PET-MAD-S 1.6 (machine-learned potential) run on TaWAl2N4 (P3m1) finished: formation energy = -0.95 eV per atom
PW91 run on Pb2CGe (R3m) (remark: doubtful: it includes the strain energy of another functional's geometry) finished: formation energy = 0.99 eV per atom